Formula & Symmetry & Case & Method & Remark & Result \\
\hline
Mg$_{2}$TiGeO$_{6}$ & R3 & Hf dopant on a Ti site, 1 in 4 & HSE06 hybrid DFT & - & computed width of the largest electronic gap close to E$_{F}$ 5.116 eV; computed energy separation between the highest filled and lowest empty states 5.116 eV \\
Sn$_{2}$GeSeTe$_{2}$ & P3m1 & - & r2SCAN meta-GGA & - & computed width of the largest electronic gap close to E$_{F}$ 0.285 eV; computed energy separation between the highest filled and lowest empty states 0.285 eV \\
Na$_{3}$AuS$_{2}$ & R-3c & neutral Li interstitial, 24-atom cell, from the pure elements & DFT (PBEsol) & - & defect formation energy 0.65 eV \\
t-zirconium(IV) oxide & - & N dopant on an O site, 12.5% N & DFT-LDA & - & net spin magnetization integrated over the cell 1 μB; maximum spin magnetic moment on a single atom 0.824 μB \\
Mo$_{2}$STe$_{3}$ & Imm2 & Bi dopant on a Te site (site 3 of 3), 8.33% Bi & r2SCAN+rVV10 & - & unit cell dimension a 3.427 Å; unit-cell parameter b 28.53 Å; c-axis length 5.922 Å; mean dopant-site bond length (CN = 3) 2.867 Å; relative change in volume per atom 0.132 % \\
Pd2TeSe3 & P21 & sheet, 1 layer & r2SCAN meta-GGA & doubtful: it includes the strain energy of another functional's geometry & heat of formation -0.25 eV atom⁻¹ \\
SnSeS & Imma & (110)-oriented surface, 10.6 Å film & HSE06@PBE & - & computed lowest direct band-gap energy E$_{dir}$ 1.312 eV \\
Fe$_{4}$CoNi$_{3}$ & Cmmm & - & DFT-LDA & - & near-Fermi-level density of states (DOS, window half-width ≈ 0.4 eV) 1.298 states/eV per atom; near-E$_{F}$ spin polarization 5.09 %; maximum spin magnetic moment on a single atom 2.300 μB \\